{"compound": "Mg2CdZn5O8", "space_group": "Cm", "method": "DFT-PBEsol", "electron effective mass m* [mₑ]": 0.18}
{"compound": "Ba₂TiSnO₆", "space_group": "Fm-3m, no. 225", "system": "(001) biaxial strain, ε_∥ = +1.6%, ε_⊥ = 0", "method": "DFT-PBEsol", "static ε_r": 40.4}
{"compound": "AZTS", "space_group": "I-4, no. 82", "method": "SevenNet-0 (machine-learned potential)", "K_0 [GPa]": 51}
{"compound": "Sn₂GeSi₃As₈", "space_group": "Pm, no. 6", "method": "DFT-PBE", "calculated energy gap [eV]": 0.00}
{"compound": "BiSbSe3", "space_group": "R3m", "method": "PBE+D3", "remark": "without LO-TO splitting", "highest phonon wavenumber at q = 0 (without LO–TO splitting) [cm-1]": 192}
{"compound": "WMoO6", "space_group": "P21/m", "system": "-0.5% biaxial strain in the (001) plane", "method": "DFT-PBEsol", "V/N [Å^3/atom]": 13.9}
{"compound": "Hf₂V₂S₃Se₅", "system": "2D sheet", "method": "DFT-PBEsol", "heat of formation [eV atom⁻¹]": -1.06}
{"compound": "Ga₇P₄Sb₃", "space_group": "Cm, no. 8", "system": "Cm-type order, 52% pairs of dissimilar atoms", "method": "PET-OMAD-S+D3(BJ) (machine-learned potential)", "heat of formation [eV atom⁻¹]": -0.20}